[r²SCAN] CaPtGe in P213, (502) surface (remark: perhaps lowered by a distortion): surface energy = 1.0 J/m²